According to r²SCAN + T-matrix and Boltzmann transport, the Br<sub>C</sub> defect in zinc-blende silicon carbide ([defect] = 1×10²⁰ cm⁻³, q = +3, ignoring scattering from mobile carriers) (remark: this method missed its lab check on dopants that give free carriers; the defect's scattering is probably a little low) has an average inverse relaxation time for phonon-defect scattering at 2 THz (force-constant change ΔK only) of 0.10 ns⁻¹, an average inverse relaxation time for phonon-defect scattering at 3 THz (force-constant change ΔK only) of 0.58 ns⁻¹, an average inverse relaxation time for phonon-defect scattering at 4 THz (force-constant change ΔK only) of 2.2 ns⁻¹, an average inverse relaxation time for phonon-defect scattering at 6 THz (force-constant change ΔK only) of 26 ns⁻¹, an average inverse relaxation time for phonon-defect scattering at 8 THz (force-constant change ΔK only) of 170 ns⁻¹ and an average inverse relaxation time for phonon-defect scattering at 12 THz (force-constant change ΔK only) of 92 ns⁻¹.